Computed values

Formula, Space group, Method, Result
ScAlO3, C2/m, LDA, formation enthalpy -3.6 eV per atom
Pb2ZrTiO6, Pmm2, rVV10+U, lowest zone-center optical phonon frequency (negative if imaginary) 47.65 1/cm